Computed values

Compound & System & Method & Remark & Arrhenius activation energy of molecular desorption (250 °C) [eV] & Log10 of the rate constant of molecular desorption in s⁻¹ (150 °C) & Log10 of the rate constant of molecular desorption in s⁻¹ (250 °C) & Log10 of the rate constant of molecular desorption in s⁻¹ (350 °C) \\
\hline
methylated a-SiO$_2$ representing SiOCH, with surface densities of 2.8 nm⁻² for Si-CH$_3$ and 1.4 nm⁻² for OH & bis(ethylcyclopentadienyl)ruthenium adsorbed on a full inhibitor layer of butyl(dimethylamino)dimethylsilane (bound by SiMe2(nBu)(NMe2) + H* → SiC6H15* + C2H7N; 0.7 per nm²), 1.45 nm² cell & transition-state theory on optB88-vdW//r2SCAN+rVV10 & not checked against measurements; one patch of a glass that a learned potential made; the slab may have a lower form; with estimated vibrations & 0.79 & 8.9 & 10.7 & 11.9 \\